TiSi (Pnma, orthorhombic), bismuth impurity atoms dissolved, element-rich limits at μ_i = μ_i(pure element) or where a vacancy formation energy reaches zero, other compounds neglected by RPBE on r²SCAN geometries (remark: the same calculation in r2SCAN missed its lab check; this route is in doubt) -> equilibrium E_a for Si-vacancy-assisted diffusion from the ground-state site, Ti-rich 3.28 eV, equilibrium E_a for Si-vacancy-assisted diffusion from the ground-state site, Si-rich 4.76 eV
RhSi (Pnma), dissolved Ge, rich limits set by the pure elements or spontaneous vacancies, ignoring other compounds by r2SCAN (remark: this method missed its lab check) -> equilibrium E_a for Si-vacancy-assisted diffusion from the ground-state site, Rh-rich 2.36 eV, equilibrium E_a for Si-vacancy-assisted diffusion from the ground-state site, Si-rich 4.05 eV
ZrSi2 (Cmcm, orthorhombic), antimony impurity atoms dissolved, element-rich limits at μ_i = μ_i(pure element) or where a vacancy formation energy reaches zero, other compounds neglected by PBEsol on r²SCAN geometries (remark: the same calculation in r2SCAN missed its lab check) -> equilibrium E_a for Si-vacancy-assisted diffusion from the ground-state site, Zr-rich 0.75 eV, equilibrium E_a for Si-vacancy-assisted diffusion from the ground-state site, Si-rich 1.89 eV